Simulation summary

Q: What does PBE give for a free-standing 2D crystal of BiS6Sb3?
A: The formation energy is -0.2 eV/atom.

When unstrained Cr2Nb (Fd-3m) is measured, the density is 7.7 g/cm³.
Q: What does PBEsol give for C15 Cr2Nb (Fd-3m) ((001) plane strained biaxially by +2.4%)?
A: The mass per unit volume is 7.957 g/cm³, the mean nearest-neighbour distance is 2.541 Å, the minimum first-shell distance around Nb is 2.785 Å, the maximum first-shell Nb–neighbour separation r_max is 2.991 Å and the ε⊥ (normal to the (001) plane) is -3.231 %.

Task: estimate the PBE result for AlBN2 (P3m1).
Answer: bulk modulus 244 GPa

Task: estimate the LDA result for tausonite (O3SrTi) (remark: doubtful).
Answer: lowest q = 0 optical phonon frequency ν_opt (minus sign if imaginary) 61.36 cm^-1